formula; space group; case; theory; electron affinity [eV]
Hf3TiS8; P2/m; sheet, 1 layer; hybrid DFT (HSE06); 5.2